DFT results

bilayer of α-In2Se3 (fourfold side up) on α-In2Se3 (fourfold side down) in AbBcA AcBbA stacking, at -2% biaxial strain, sites lettered from the bottom, anions in capitals / optB86b-vdW (remark: not checked against measurements; a layer's own planes slip at some shifts, so it may keep its form only by symmetry; sensitive to the choice of valence shells) / energy relative to AbBcA BaCcB stacking 100.16 meV per unit cell / interlayer spacing between the facing atomic planes 3.773 Å
bilayer of α-In2Se3-type Ga2Se3 (fourfold side up) on α-In2Se3-type Ga2Se3 (fourfold side down) midway between AbBcA BaCcB and AbBcA CbAaC stacking, sites lettered from the bottom, anions in capitals / rev-vdW-DF2 (remark: not checked against measurements; sensitive to the choice of valence shells) / energy relative to AbBcA BaCcB stacking 18.18 meV per unit cell / interlayer spacing between the facing atomic planes 3.225 Å
a bilayer of α-In2Se3-type In2S3 (fourfold side up) on α-In2Se3-type In2S3 (fourfold side down) midway between AbBcA BaCcB and AbBcA CbAaC stacking, sites lettered from the bottom, anions in capitals / r2SCAN+rVV10 (remark: not checked against measurements; a layer's own planes slip at some shifts, so it may keep its form only by symmetry) / energy relative to AbBcA BaCcB stacking 21.46 meV per unit cell / interlayer spacing between the facing atomic planes 3.131 Å